1. RbLiZnCl4 in P21/m: r2SCAN+rVV10 ΔE(VB1–VB2) 0.30 eV
2. Pt3Pd4Hf in Immm: r²SCAN ΔEf -0.58 eV per atom
3. NiZr3 in Pnma: r²SCAN bare intraband plasma frequency ħω_p 1.59 eV, minimum principal-axis bare plasma energy ħω_p,min 1.36 eV, lowest plasmon frequency 16.36 eV, plasmonic quality factor −ε1/ε2 at 633 nm 0.06, αs (opaque sample) 39 %, visible light transmittance of a 10 nm film 20 %
4. ZnIr3Ni4 in C2/m: r²SCAN N(EF) including spin-orbit coupling 0.92 per eV per atom, cohesive energy including spin-orbit coupling 4.90 eV per atom
5. Ru19Y5P12 in P-62m: r²SCAN plasma energy ħω_p 2.04 eV, √⟨v_F²⟩ 2.40 ×10⁵ m/s, bulk resistivity × electron mean free path 30.3 ×10⁻¹⁶ Ω m², ωp,min 1.29 eV, largest principal plasma frequency 3.02 eV, figure of merit ρλ along the optimal transport axis 14.0 ×10⁻¹⁶ Ω m²
6. Rh2Na2GeO6 in C2/m: r²SCAN Rh 4d electron count per atom (filled states) 7.3, occupied Rh 4d band center relative to the valence band maximum -2.17 eV, Ge 4s electron count per atom (filled states) 0.7, occupied Ge 4s band center relative to the valence band maximum -7.99 eV, Ge 4p electron count per atom (filled states) 0.9, occupied Ge 4p band center relative to the valence band maximum -6.02 eV
7. WCoYNaO6 in P2_1: r2SCAN+U Co-projected spin moment magnitude from a calculation with spin-orbit coupling 2.61 μ_B
8. CaAu2Al2 in I4/mmm: r²SCAN maximum ρλ over the transport axes 15.3 ×10⁻¹⁶ Ω m²
9. AgBi in P21/m: r2SCAN+rVV10 volume-normalised absorption cross-section of a small spherical particle in water over 400–700 nm 15 μm²/μm³, volume-normalised absorption cross-section of a small spherical particle in water over 700–1350 nm 3.6 μm²/μm³
10. YGdRb2O4 in P-3m1, 155Gd Mössbauer parameters: r²SCAN Gd Mössbauer isomer shift with respect to a source in SmPd3 0.50 mm/s, quadrupolar coupling constant at the Gd nucleus 7.62 mm/s, main component Vzz of the EFG tensor at Gd 17.3 ×10²¹ V/m², EFG asymmetry (Gd) 0.00
11. Na2I3Br6 in C2/c: r2SCAN+rVV10 average Bader volume per Na atom 9.5 Å^3, average Bader volume per I atom 41.6 Å^3, average Bader volume per Br atom 38.9 Å^3
12. Mg2RuAl in P4mm: r²SCAN average Bader volume per Mg atom 9.1 Å^3, average Bader volume per Ru atom 32.9 Å^3, average Bader volume per Al atom 17.4 Å^3
13. La4Ni2Zn3 in C2/m: r²SCAN orbital-resolved DOS at EF for La 5d (eV⁻¹ per La atom) 1.05, orbital-resolved DOS at EF for La 4f (eV⁻¹ per La atom) 0.11, orbital-resolved DOS at EF for Ni 3d (eV⁻¹ per Ni atom) 0.37, orbital-resolved DOS at EF for Zn 3d (eV⁻¹ per Zn atom) 0.012
14. ordered Mg0.4Hg0.2Zn0.4Se in I-4m2: r2SCAN+rVV10 B/G ratio 2.93, longitudinal speed of sound 4.03 km s⁻¹, shear-wave speed cs 1.95 km s⁻¹, average acoustic velocity 2.20 km s⁻¹, Debye temperature 223 K, κ_min 0.52 W/m·K
15. Sn4AgSr in P2_1/m: r²SCAN orbital-resolved DOS at EF for Sr 4d (eV⁻¹ per Sr atom) 0.29, orbital-resolved DOS at EF for Ag 4d (eV⁻¹ per Ag atom) 0.062, orbital-resolved DOS at EF for Sn 5s (eV⁻¹ per Sn atom) 0.083, orbital-resolved DOS at EF for Sn 5p (eV⁻¹ per Sn atom) 0.39
16. C30H25BBr3N6Tl in R3: r2SCAN+rVV10 energy above the ground-state hull 272 meV atom⁻¹, atomisation energy per atom 5.04 eV per atom, density ρ 2.10 g/cm3, formation energy per atom including spin-orbit coupling -0.011 eV per atom